First-principles data

We ran DFT-r2SCAN on tetragonal KC₂S₂ (I4/mmm) and found that its density ρ is 1.715 g/cm³, its average distance from each atom to its closest neighbor is 1.931 angstrom, its unit cell dimension a is 7.847 angstrom, its c lattice constant is 8.003 angstrom and its avg. NN distance at the K site (4 neighbors) is 3.422 angstrom.

When trigonal HgCd₅S₄Se₂ (P3m1) is calculated with DFT-r2SCAN, the density ρ is 5.450 g/cm³, the average distance from each atom to its closest neighbor is 2.574 angstrom, the unit cell dimension a is 4.227 angstrom, the c lattice constant is 20.65 angstrom and the avg. NN distance at the Hg site (4 neighbors) is 2.576 angstrom.